First-principles data

Calculations on ordered Mg0.5Zn0.5Hf0.25Zr1.75 (I4mm) with r2SCAN yield a formation enthalpy of -0.10 eV per atom.